Simulation summary

RPBE//rev-vdW-DF2 run on reaction Ir(MeCp)(cod)* + O* → Ir(cyclo[C(CH2)CHCHCHCH])(cod)* + OH* on Ir(211) precovered with 7.7 O per nm², 1.82 nm² cell, cod: 1,5-cyclooctadiene (remark: it binds differently on the clean surface; the clean surface's cell may differ in width) finished: ΔETS relative to the clean surface (gas-phase reference for both) = 1.37 eV
r²SCAN+rVV10//rev-vdW-DF2 run on Langmuir–Hinshelwood step MoO2I2* + B* → MoO2I* + BI* on the (321) surface of Mo precovered with 16.2 B per nm², slab area 1.11 × 10⁻¹⁴ cm² per cell (remark: the same calculation in rev-vdW-DF2 missed its lab check on clean surfaces' barriers; the search may have missed a lower arrangement of the layer; the clean surface's value is doubtful) finished: ΔETS relative to the clean surface (gas-phase reference for both) = 4.52 eV
r²SCAN+rVV10//rev-vdW-DF2 run on NH3* → NH2* + H* on ethylbenzene-precovered Ru(10-15) (1.8 molecules/nm²), 1.69 nm² cell, PhEt: ethylbenzene (remark: the same calculation in rev-vdW-DF2 missed its lab check on clean surfaces' barriers; the clean surface's cell may differ in width) finished: ΔETS relative to the clean surface (gas-phase reference for both) = 0.66 eV
rev-vdW-DF2 run on reaction Rh(C2H4)2(acac)* → Rh(C2H4)(acac)* + C2H4* on Rh(111) precovered with 23.5 B per nm², 1.57 nm² cell, acac: acetylacetonate (remark: this method missed its lab check on clean surfaces' barriers; the layer has a lower arrangement that the search missed; the surface itself rearranges; the search may have missed a lower arrangement of the layer; it binds differently on the clean surface; the clean surface's value is doubtful) finished: ΔETS relative to the clean surface (gas-phase reference for both) = 0.34 eV